We ran MS-B86bl on ZnAlAsS (R3m) ((0001) biaxial strain, ε = -3.6%) and found that its energy relative to the unstrained cell is 29.13 meV/atom and its mean in-plane stress, positive in tension is -6.363 GPa.
When Ba4Zr3PbO12 (Im-3m) (ε_[111] = +0.8%, uniaxial) is calculated with r2SCAN, the energy relative to the unstrained cell is 0.638 meV/atom and the uniaxial stress, positive in tension is 1.693 GPa.
We ran r²SCAN+rVV10 on MgTe (R-3m) (ε_[11-20] = +2%, uniaxial) and found that its energy relative to the unstrained cell is 1.412 meV/atom and its uniaxial stress, positive in tension is 0.667 GPa.
We ran PET-OMAD-S (machine-learned potential) on Ga3Al2BAs6 (P3m1) ((0001) biaxial strain, ε = +0.8%) and found that its energy relative to the unstrained cell is 1.299 meV/atom and its mean in-plane stress, positive in tension is 1.207 GPa.
When ZnMoO4 (P2/c) (-3% biaxial strain in the (100) plane) is calculated with PET-OMat-S (machine-learned potential), the energy relative to the unstrained cell is 14.62 meV/atom and the mean in-plane stress, positive in tension is -7.098 GPa.
We ran PET-OMat-S (machine-learned potential) on SrCuO2 (Cmcm) (under +3.6% shear between [010] and [001]) and found that its energy relative to the unstrained cell is 4.062 meV/atom and its shear stress is 2.455 GPa.
We ran PET-OMat-S (machine-learned potential) on MgZnO2 (P-4m2) ((001) biaxial strain, ε = -1.5%) and found that its energy relative to the unstrained cell is 2.072 meV/atom and its mean in-plane stress, positive in tension is -1.824 GPa.
When wurtzite InP (P63mc) (+1.5% shear strain between [11-20] and [0001]) is calculated with r²SCAN+D3(BJ), the energy relative to the unstrained cell is 0.501 meV/atom and the shear stress is 0.421 GPa.
We ran r2SCAN on CsAcF4 (P4/mmm) (ε_[001] = +1%, uniaxial) and found that its energy relative to the unstrained cell is 0.432 meV/atom and its uniaxial stress, positive in tension is 0.656 GPa.
When wolframite-type InTaO4 (under +6.75% shear between [100] and [010]) is calculated with MS0, the energy relative to the unstrained cell is 11.94 meV/atom and the shear stress is 4.752 GPa.
We ran PET-OMat-S (machine-learned potential) on Be2ZnSe3 (Cc) ((001) biaxial strain, ε = +3.6%) and found that its energy relative to the unstrained cell is 22.61 meV/atom and its mean in-plane stress, positive in tension is 4.886 GPa.
We ran Stillinger-Weber (force field) on zinc-blende CdTe (F-43m) (+4.5% uniaxial strain along [110], other dimensions held) and found that its energy relative to the unstrained cell is 14.53 meV/atom and its uniaxial stress, positive in tension is 2.966 GPa.
We ran Stillinger-Weber (force field) on Cd2Zn3S3Se2 (Imm2) (+1% biaxial strain in the (010) plane) and found that its energy relative to the unstrained cell is 1.865 meV/atom and its mean in-plane stress, positive in tension is 1.293 GPa.
When NaCaLuH6 (P-6) ((0001) biaxial strain, ε = -1.5%) is calculated with r2SCAN, the energy relative to the unstrained cell is 1.830 meV/atom and the mean in-plane stress, positive in tension is -1.860 GPa.
When HfZrO4 (Pmn2_1) (ε_[100] = -1.5%, uniaxial) is calculated with PBEsol, the energy relative to the unstrained cell is 1.965 meV/atom and the uniaxial stress, positive in tension is -4.290 GPa.
We ran r²SCAN+D3(BJ) on 3R-MoS2 (R3m) (+3% uniaxial deformation along [0001], cell otherwise fixed) and found that its energy relative to the unstrained cell is 1.707 meV/atom and its uniaxial stress, positive in tension is 1.175 GPa.